Calculated properties

* interstitial H atom near the interface of SiO$_{2}$ with GaN(1$\bar{1}$00), depth 1.3 Å in GaN from interface 2, N-bonded (1) at charge +1, Ga-bonded (3) at charge -1: DFT (r2SCAN) (remark: one site in one model; one charge is only metastable; the H stays a proton, with its electrons on the stack's own atoms; the same calculation in HSE06 missed its lab check) (+1/0) charge transition level above the VBM of GaN 2.45 eV
* an O vacancy with added 2 H near the interface of Al2O3 on GaN(0001), 1.1 Å into the amorphous Al2O3 from interface 1, the Ga face, (0001), of GaN against Al2O3: hybrid DFT (HSE06) (remark: one site in one model; this method missed its lab check) (+2/0) charge transition level above the VBM of GaN 2.33 eV
* interstitial H near the interface of Si3N4 on the polar faces of GaN, 2.7 Å into the amorphous Si3N4 from interface 1, the Ga face, (0001), of GaN against Si3N4, bonded to 1 N at charge +2, bonded to 1 Si at charge -1: hybrid DFT (HSE06) (remark: one site in one model; one charge is only metastable; the glass itself may hold the carrier; the defect moves or rebonds away from this site; this method missed its lab check) (+2/+1) charge transition level above the VBM of GaN -0.15 eV, energy from the +2/+1 defect transition level up to the GaN CBM 3.36 eV, E(+2/+1) − E$_{V}$, with E$_{V}$ of amorphous Si$_{3}$N$_{4}$ -0.60 eV, energy from the +2/+1 transition level up to the amorphous Si$_{3}$N$_{4}$ CBM 5.04 eV
* a Ga vacancy near the interface of HfO2 on GaN(0001), 4.2 Å into the GaN from interface 2, the N face, (000-1), of GaN against HfO2, at a site bonded to 4 N: TASK (remark: one site in one model; the defect moves or rebonds away from this site; includes a wider rearrangement of the stack; the same calculation in HSE06 missed its lab check) (+3/-1) charge transition level above the VBM of GaN 0.74 eV